DFT results

r2SCAN meta-GGA run on rhombohedral nickel carbide finished: highest phonon frequency = 700 cm-1, mean phonon frequency = 301 cm-1, Debye temperature of the mean phonon frequency = 578 K, widest phonon gap = 235 cm-1, zero point energy = 56.0 meV/atom, isochoric specific heat at 298 K = 0.432 J/(g K)
HSE06+SOC run on Cu(NH3)2Br in C2/c, holes finished: highest power factor over relaxation time (300 K) = 11 ×10¹⁰ W/(m K² s), highest power factor over relaxation time (600 K) = 23 ×10¹⁰ W/(m K² s), highest power factor over relaxation time (900 K) = 33 ×10¹⁰ W/(m K² s)